With rev-vdW-DF2, we obtain for the reaction CH3CH2CH2C* → CH3CH2CHC* + H* on Al/Cu-terminated η2-CuAl(001) (axes b < c < a) (remark: not checked against measurements) a ΔE$_{rxn}$ (species adsorbed separately) of 0.53 eV.